Computed values

At the r²SCAN level, ordered BaZn0.5Hg0.5O2 in P2/m ((1,1) superlattice) shows an average distance between Zn and its 2 nearest neighbours of 1.764 Å.